Compound; Space group; System; Method; Remark; Result
Co2 Fe1 Ni2; I4/mmm, #139; -; DFT (PBE); -; "DOS within ~0.2 eV of EF 1.137 states/eV per atom; near-EF spin polarization -70.59 %; maximum local spin moment 2.575 Bohr magnetons"
ordered In0.5Al0.5P0.5Sb0.5; P3m1, #156; -; DFT (PBE); -; "DOS within ~0.2 eV of EF 0.081 states/eV per atom; Hill shear modulus 25.24 GPa; VRH Young's modulus 64.98 GPa; stiffness matrix element C11 83.38 GPa; stiffness matrix element C12 36.22 GPa; stiffness matrix element C13 27.20 GPa"
NbMnGe4; -; (100) film, about 8 Å thick ({001} on the underlying tetragonal axes); DFT (r2SCAN); -; "DOS within ~0.2 eV of EF 0.561 states/eV per atom; near-EF spin polarization -6.48 %; maximum local spin moment 3.035 Bohr magnetons"
MoPH; P-6m2; (11-20) surface, 7.6 Å film; DFT (PBE); -; DOS within ~0.2 eV of EF 0.390 states/eV per atom
Pd; Fm-3m; -; DFT (PBEsol); -; "DOS within ~0.2 eV of EF 2.134 states/eV per atom; average vF 2.932 10⁵ m/s"
Al2 Cu3; -; (001) surface slab, about 10 Å thick ({103} on the underlying tetragonal axes); DFT (PBEsol); -; DOS within ~0.2 eV of EF 0.319 states/eV per atom
V1 W1 (100) surface; Cmmm, #65; 10.8 Å film; optB88-vdW; -; DOS within ~0.2 eV of EF 1.433 states/eV per atom
NiAl; -; (110) film, about 12 Å thick, with Cu for the outermost Al; WC; -; DOS within ~0.2 eV of EF 0.546 states/eV per atom
δ′-NbN; P63/mmc; -; DFT (PBE); -; "DOS within ~0.2 eV of EF 0.205 states/eV per atom; average vF 4.495 10⁵ m/s"
Ge1 Si5 W3 (010) surface; Fmm2, #42; 13.8 Å film; DFT (PBE); -; DOS within ~0.2 eV of EF 0.490 states/eV per atom
Al1 B3 Cr1 (010) surface; Cm, #8; 4.4 Å film; DFT (PBEsol); doubtful; DOS within ~0.2 eV of EF 0.523 states/eV per atom
As1 Cu1 Si1 Zr1 (100) surface; P4/nmm, #129; 5.5 Å film; DFT (PBE); doubtful: the k-mesh, or the interpolation on it, may be too coarse; DOS within ~0.2 eV of EF 0.606 states/eV per atom